Calculated properties

Q: What does RPBE//r2SCAN+rVV10 give for the etch step (*O)3Si(CH3) + HF(g) → (*O)3SiF + CH4(g) (HF replacing CH3) on amorphous SiO$_{2}$ with a surface Si-CH$_{3}$ density of 4.1 nm⁻² (scission of the 1.84 Å bond at the Si with starting bonds Si-O 1.61, 1.64, 1.66 Å and Si-C 1.84 Å, in-plane cell area 1.45 nm²) (remark: r2SCAN+rVV10 missed its lab check on barriers; may include the release of crowding strain; one patch of a glass that a learned potential made; one site of one small amorphous model)?
A: The energy barrier from the adsorbed reactants to the transition state is 2.08 eV, the saddle-point energy relative to the separated-reactant asymptote is 1.86 eV and the activation energy of the reverse reaction starting from the adsorbed products is 3.46 eV.